Simulation summary

Within RPBE//rev-vdW-DF2, MoH2Cp2 adsorbed on Mo(110) precovered with 6.8 O per nm² (1.75 nm² cell) (remark: the same calculation in rev-vdW-DF2 missed its lab check on clean surfaces; an adsorbate's ring lies on the surface, and has nearly left its metal) is found to have an adsorption energy E_ads (negative = bound) of -1.47 eV. Within rev-vdW-DF2//r²SCAN+rVV10, MeOH adsorbed on GaN(0001), with H on three in four of the top Ga atoms (coverage 0.95 per nm², intact) (remark: not checked against measurements; the slab has an unscreened polarization field) is found to have an adsorption energy (negative if bound) of -1.30 eV. MgCp2 adsorbed on hydroxylated monoclinic HfO2(001), with 7.6 bridging OH per nm² (coverage 0.95 per nm², intact) was studied in rev-vdW-DF2//r²SCAN+rVV10 (remark: not checked against measurements; partly dissociated, with a bond stretched by over 18%), where its adsorption energy (negative if bound) equals -0.97 eV. RuCl₄ adsorbed on Ru/Si-terminated CsCl-type RuSi(110) precovered with 4.1 I per nm² (0.97 nm² cell) was studied in RPBE//rev-vdW-DF2 (remark: the same calculation in rev-vdW-DF2 missed its lab check on clean surfaces; the layer rearranges into a higher form than its reference, and a lower one may exist; an adsorbed state may be short-lived), where its adsorption energy E_ads (negative = bound) equals -0.50 eV and its change in adsorption energy relative to the clean surface (positive = weaker binding) equals 1.84 eV. Within rev-vdW-DF2//r²SCAN+rVV10, Mo(CO)₆ adsorption on fluorinated rutile-phase SnO₂(110) (4.7 F_t and 4.7 F_br per nm²) (coverage 0.78 per nm², intact) (remark: not checked against measurements; the gap nearly closes, so it's sensitive to the cell and method; depends on the slab's thickness) is found to have an adsorption energy (negative if bound) of -0.73 eV. Within RPBE-D3//r²SCAN+rVV10, MoCl₅ on the bare In₀.₅Ga₀.₅As(110) surface (coverage 0.69 per nm², intact) (remark: the same calculation in r2SCAN+rVV10 missed its lab check; partly dissociated, with a bond stretched by over 18%; the alloy is an ordered stand-in) is found to have an adsorption energy (negative if bound) of -1.82 eV. Within optB88-vdW//rev-vdW-DF2, adsorbed H₂O on Rh(211) with preadsorbed CH₂CHCH₂ at 2.8 per nm² (1.07 nm² cell) (remark: the same calculation in rev-vdW-DF2 missed its lab check on clean surfaces) is found to have an adsorption energy E_ads (negative = bound) of -0.48 eV and a change in adsorption energy relative to the clean surface (positive = weaker binding) of 0.18 eV. Within RPBE-D3//r²SCAN+rVV10, XeF₂ on the bare MgO(100) surface (coverage 0.71 per nm², intact) (remark: not checked against measurements; at best metastable, as a reacted form is lower in r2SCAN+rVV10) is found to have an adsorption energy (negative if bound) of -0.43 eV.